Relaxed structures from a DFT study of Ru substituting for Si at the coincidence interface of tetragonal WSi2(110) with Ti-terminated TiN(111)

They can include metastable forms and reference structures, such as a clean host or a free molecule. Learned potentials proposed many of the starting structures, and made any amorphous part.

A slab (N27RuSi47Ti36W24, net moment 2.4 μB), relaxed in r2SCAN with the first 30 atoms held:
135
Lattice="9.0291 0 0 4.4596 7.8509 0 0 0 33.88" pbc="T T F"
N 1.391 0.818 12.52
N 4.408 0.818 12.522
N 7.414 0.821 12.527
N 2.881 3.44 12.522
N 5.901 3.442 12.517
N 8.901 3.417 12.461
N 4.369 6.053 12.527
N 7.361 6.063 12.461
N 10.404 6.063 12.454
Ti 8.886 5.18 13.422
Ti 10.402 2.576 13.632
Ti 7.371 7.783 13.632
Ti 4.413 2.576 13.725
Ti 7.414 2.59 13.675
Ti 5.907 5.179 13.675
Ti 11.871 5.183 13.668
Ti 10.363 7.774 13.668
Ti 13.374 7.792 13.751
Si 8.937 2.497 15.885
Si 11.16 3.834 15.91
Si 6.61 3.855 15.916
Si 6.579 6.549 15.885
Si 11.193 6.523 15.89
Si 8.839 7.822 15.91
W 6.65 1.259 16.034
W 4.373 5.172 16.034
W 8.887 5.18 15.976
W 2.151 1.26 16.056
Si 4.372 2.553 16.194
Si 13.402 7.808 16.215
Ru 1.421 0.835 4.725
Ti 2.822 0.007 6.467
Ti 9.019 0.002 6.464
Ti 10.422 2.463 6.467
Ti 4.393 2.565 6.492
Ti 7.402 2.564 6.497
Ti 5.878 5.181 6.496
Ti 8.886 5.18 6.501
Ti 11.914 5.176 6.499
Ti 10.378 7.814 6.499
N 2.901 1.696 7.646
N 5.905 1.699 7.603
N 8.912 1.694 7.64
N 4.387 4.308 7.603
N 7.387 4.307 7.598
N 10.404 4.329 7.583
N 5.868 6.924 7.64
N 8.896 6.92 7.583
N 11.876 6.92 7.584
Ti 4.419 0.808 8.811
Ti 7.405 0.81 8.818
Ti 5.892 3.437 8.818
Ti 2.879 3.455 8.811
Ti 8.907 3.451 8.796
Ti 4.355 6.05 8.818
Ti 7.393 6.052 8.796
Ti 10.392 6.056 8.799
Ti 1.394 0.819 8.875
N 8.89 5.182 10.041
N 4.395 2.566 10.079
N 7.403 2.553 10.059
N 10.416 2.562 10.069
N 5.87 5.188 10.059
N 11.912 5.186 10.063
N 7.365 7.803 10.069
N 10.386 7.808 10.063
N 13.38 7.795 10.077
Ti 2.909 1.701 11.332
Ti 5.899 1.695 11.348
Ti 8.913 1.698 11.312
Ti 4.38 4.304 11.348
Ti 7.371 4.298 11.27
Ti 10.42 4.3 11.264
Ti 5.873 6.923 11.312
Ti 8.879 6.948 11.264
Ti 11.884 6.925 11.309
Si 5.532 0.597 18.247
Si 7.78 1.913 18.247
W 10.026 3.219 18.248
Si 3.245 4.526 18.247
Si 7.77 4.53 18.207
Si 5.5 5.831 18.247
Si 10.005 5.831 18.203
W 7.745 7.139 18.248
Si 1.034 0.609 18.312
Si 3.252 1.901 18.305
W 5.529 3.226 18.279
W 12.243 7.133 18.282
W 2.142 1.254 20.539
W 6.656 1.255 20.529
Si 4.4 2.568 20.546
Si 8.91 2.572 20.529
Si 6.639 3.871 20.543
Si 11.142 3.87 20.525
W 4.373 5.178 20.529
W 8.885 5.179 20.522
Si 6.631 6.487 20.529
Si 11.131 6.486 20.541
Si 8.862 7.787 20.525
Si 13.374 7.791 20.543
Si 1.025 0.603 22.821
Si 5.53 0.599 22.81
Si 3.264 1.906 22.81
Si 7.778 1.907 22.804
W 5.511 3.214 22.802
W 10.025 3.223 22.789
Si 3.246 4.523 22.81
Si 7.767 4.527 22.808
Si 5.494 5.831 22.804
Si 10.001 5.828 22.802
W 7.748 7.135 22.789
W 12.253 7.138 22.78
W 2.117 1.238 24.998
W 6.661 1.248 25.032
W 4.369 5.185 25.032
W 8.883 5.177 25.047
Si 4.375 2.553 25.132
Si 8.914 2.566 25.099
Si 11.168 3.837 25.123
Si 6.623 3.861 25.107
Si 6.628 6.492 25.099
Si 11.127 6.483 25.071
Si 8.847 7.825 25.123
Si 13.388 7.798 25.072
W 5.5 3.207 27.239
W 10.038 3.232 27.245
W 7.763 7.141 27.245
W 12.276 7.151 27.177
Si 7.784 4.536 27.345
Si 1.07 0.629 27.353
Si 5.601 0.583 27.385
Si 7.766 1.864 27.352
Si 3.268 4.591 27.385
Si 5.451 5.841 27.352
Si 10.029 5.843 27.35
